| crystal | system | theory | remark | log10(k<sub>des</sub>/s⁻¹) at 200 °C | log10(k<sub>des</sub>/s⁻¹) at 300 °C | log10(k<sub>des</sub>/s⁻¹) at 400 °C |
|---|---|---|---|---|---|---|
| Al(CH<sub>2</sub>CHCH<sub>2</sub>)I<sub>2</sub> adsorbed on the Al/Co-terminated CoAl(110) surface | - | detailed balance with unit sticking on r²SCAN+rVV10//rev-vdW-DF2 | the same calculation in rev-vdW-DF2 missed its lab check on binding energies; an adsorbate has partly split; close to its periodic image, so may depend on the cell's size; some starts fell apart, so it may be short-lived; the slab's lower magnetic state isn't used | -23.9 | -16.3 | -11.0 |
| adsorbed CH<sub>3</sub>C(CH<sub>3</sub>)NH on Si-terminated TaSi<sub>2</sub>(10-12) | - | detailed balance with unit sticking on rev-vdW-DF2 | this method missed its lab check on binding energies | 0.8 | 3.9 | 6.1 |
| SiCl2(CH3)2 adsorbed on Ni(111) | - | detailed balance with unit sticking on optB88-vdW//rev-vdW-DF2 | the same calculation in rev-vdW-DF2 missed its lab check on binding energies | 9.7 | 10.7 | 11.4 |
| HMe-amd adsorbed on Si-terminated IrSi(011) (axes b < a < c) | HMe-amd: N,N'-dimethylacetamidine | detailed balance with unit sticking on RPBE//rev-vdW-DF2 | the same calculation in rev-vdW-DF2 missed its lab check on binding energies | 6.6 | 8.6 | 9.9 |
| SiF3I adsorbed on Si-terminated MnP-type RhSi(011) (axes b < a < c) | - | detailed balance with unit sticking on optB88-vdW//rev-vdW-DF2 | the same calculation in rev-vdW-DF2 missed its lab check on binding energies | 11.1 | 11.9 | 12.4 |
| adsorbed CH<sub>3</sub>NH<sub>2</sub> on Si-terminated NiSi<sub>2</sub>(111) | - | detailed balance with unit sticking on rev-vdW-DF2 | this method missed its lab check on binding energies | 6.0 | 7.8 | 9.0 |
| AlCl on Mo(110) | - | detailed balance with unit sticking on RPBE//rev-vdW-DF2 | the same calculation in rev-vdW-DF2 missed its lab check on binding energies; some starts fell apart, so it may be short-lived | -9.2 | -4.9 | -1.9 |
| Al(N(CH<sub>3</sub>)<sub>2</sub>)Cl<sub>2</sub> adsorbed on Al/Ir-terminated IrAl(110) | - | detailed balance with unit sticking on rev-vdW-DF2 | this method missed its lab check on binding energies | -8.1 | -3.5 | -0.3 |
| CH<sub>2</sub>CHCCH adspecies on the Si-terminated (011) surface of PtSi (cell axes b < a < c) | - | detailed balance with unit sticking on rev-vdW-DF2 | this method missed its lab check on binding energies | -11.1 | -5.9 | -2.3 |
| CHCOH on Rh(211) | - | detailed balance with unit sticking on rev-vdW-DF2 | this method missed its lab check on binding energies | -21.6 | -14.7 | -9.8 |
| adsorbed HCHO on Si-terminated Mo<sub>3</sub>Si(110) | - | detailed balance with unit sticking on r²SCAN+rVV10//rev-vdW-DF2 | the same calculation in rev-vdW-DF2 missed its lab check on binding energies | 3.2 | 5.6 | 7.3 |
| Al(CH<sub>3</sub>CH(CH<sub>2</sub>)CH<sub>3</sub>)Cl<sub>2</sub> adsorbed on Al/Ni-terminated NiAl(110) | - | detailed balance with unit sticking on r²SCAN+rVV10//rev-vdW-DF2 | the same calculation in rev-vdW-DF2 missed its lab check on binding energies | -1.9 | 1.6 | 4.0 |